According to DFT (r2SCAN), a substitutional Zn impurity at the Al site (Zn_Al) in rhombohedral LaAlO₃ (charge -1) (remark: such values missed their lab check, which had only other elements) has an initial-state E_B(defective) − E_B(pristine) for La 3d, averaged over 2 atoms 3.2 Å from the defect center of -0.07 eV, an initial-state E_B(defective) − E_B(pristine) for La 3d, averaged over 6 atoms 3.3 Å from the defect center of -0.13 eV and an initial-state E_B(defective) − E_B(pristine) for Al 2p, averaged over 2 atoms 3.8 Å from the defect center of -0.25 eV.